First-principles data

With r²SCAN+D4, we obtain for the monoclinic LiBiO₄H₂(100) surface (P2₁/c) a VBM depth below vacuum of 6.23 eV. With r²SCAN, we obtain for tetragonal MoNb₅Sb₂ (P4̄m2) a cell volume per atom of 18.0 Å^3/atom.